r2SCAN gives oxygen vacancy with incorporated fluorine near the interface of amorphous SiO2 on amorphous InGaZnO4, model 2 (within non-crystalline InGaZnO4, 3.4 Å from interface no. 2) (remark: one site in one model; not checked against measurements) a fluorine binding energy with respect to interstitial F 7.0 Å into amorphous InGaZnO4 (positive = bound), Fermi level at the conduction-band minimum of amorphous InGaZnO4 of 2.20 eV.

r2SCAN gives the Pt(i) defect in 4H-silicon carbide (lowest-energy state along the hop path) (remark: a rival form or path lies close; not checked against measurements) a minimum principal component of the elastic dipole tensor, charge state +2, Fermi level at the valence band maximum (positive for expansion) of 23.1 eV, a middle eigenvalue of the elastic dipole tensor, charge state +2, EF at the valence band maximum (positive for lattice expansion) of 30.1 eV and a maximum eigenvalue of the elastic dipole tensor Pij for q = +2 and EF = E_VBM (positive = expansive) of 48.4 eV.

harmonic transition-state theory on rev-vdW-DF2 predicts that the reaction Ti(N(CH3)2)4* → Ti(CH3NCH2)(N(CH3)2)3* + H* on Al-terminated Al3Ti(110) (remark: this method missed its lab check on barriers; the barrier may be too low, as DFT didn't follow the whole path) has a log10 of the rate constant of the forward reaction in s⁻¹ at 200 °C of 2.0, a log10 of the rate constant of the forward reaction in s⁻¹ at 300 °C of 4.1, a log10 of the rate constant of the forward reaction in s⁻¹ at 400 °C of 5.5, a log10 of the reverse rate coefficient in s⁻¹ per surface site at 300 °C, for unit coverages of the reacting species of 4.0 and a log10 of the reactive sticking coefficient at 300 °C of -6.4.

PBE0-D3(BJ)//ωB97X-D3(BJ) gives the gas-phase dissociative electron attachment e⁻ + RuMeCl → RuCl + CH3⁻ (remark: not checked against measurements; a ground state's spin is unsure) a 0 K thermochemical threshold energy of 2.30 eV.

one-shot HSE06 on r2SCAN+rVV10 orbitals and geometries gives a t-ZrO2 (110) slab in vacuum (P42/nmc, 6 cation layers) (indexed to lattice parameters 3.6, 3.6 and 5.2 Å, both faces N-substituted, each with 1 × (2 N for 3 O) per 26 Å² cell) (remark: not checked against measurements; it may have no barrier to the lower form; only metastable; the k-mesh can miss a band edge) an ionisation energy I measured to the upper of the slab's two vacuum levels of 7.35 eV, an ionization energy of the surface with the lower vacuum level of 5.63 eV, an EEA on the high-vacuum-level side of the film of 4.06 eV, an electron affinity Eea of the termination with the lower vacuum energy of 2.34 eV and a calculated E_gap (counting any surface states) of 3.3 eV.

LAK gives La2B3Cl [P-6m2, #187] (DFT-r2SCAN optimised crystal structure) a Sharvin conductance per unit area through the (0001) plane of 0.195 ×10¹⁵ S/m², a Sharvin conductance per unit area through the (10-10) plane of 0.162 ×10¹⁵ S/m², a Sharvin conductance per unit area through the (11-20) plane of 0.162 ×10¹⁵ S/m² and a Sharvin conductance per unit area through the (10-11) plane of 0.185 ×10¹⁵ S/m².

rev-vdW-DF2 predicts that substitutional Te on the Mo site in freestanding 2H-MoTe2 monolayer (remark: not checked against measurements) has a formation energy when neutral (from solid Te and bcc Mo) of 3.84 eV, a formation energy at q = 0 under molybdenum-rich conditions of 4.11 eV and a formation energy at q = 0 under tellurium-rich conditions of 3.31 eV.

r2SCAN+rVV10 predicts that an unsupported 3-cation-layer HfO2 (101) slab cleaved from the monoclinic P21/c phase (unpassivated) (remark: not checked against measurements; the film left that phase as it relaxed, and what it became depends on the search) has an effective coordination number (ECoN) of cation layer 1, counted from the surface (average of the two surfaces) of 4.6 and an effective coordination number (ECoN) of cation layer 2, counted from the surface (average of the two surfaces) of 5.0.

CCSD(T)//PBE0-D3(BJ) predicts that the gas-phase reaction [LaF3]2 → 2 LaF3 (remark: not checked against measurements) has a ΔH_diss(298 K) of 228.3 kJ/mol.

r2SCAN+rVV10 gives an inhibitor layer of (3-aminopropyl)triethoxysilane (bound by APTES → SiC9H22NO3* + ½ H2) on bare Ru(0001) surface (slab cell with a surface area of 1.57 nm²) (remark: this method missed its lab check on layers' densities and losses) a coverage at saturation, defined by site exhaustion or by further molecules gaining over 2.0 eV less than the first of 1.3 molecules per nm².

r2SCAN+rVV10 predicts that monoclinic (P21/c) ZrO2 with Y on 3.12% of the cation sites and V on 3.12% of the cation sites (stress-free, one quasi-random Zr30YVO64 cell) has a mean atomic charge of Y from Bader analysis of 2.24 e, a mean atomic charge of Zr from Bader analysis of 2.68 e, a mean atomic charge of V from Bader analysis of 2.36 e and a mean atomic charge of O from Bader analysis of -1.33 e.

r2SCAN+rVV10 gives the reaction Hhfac → hfac* + H* (by O-H scission; Hhfac = hexafluoroacetylacetone (enol)) on bare Mo(110) surface (slab cell with a surface area of 1.12 nm²) (remark: not checked against measurements) a reaction energy before product desorption, relative to the separated reactants, with the surface annealed of -5.06 eV.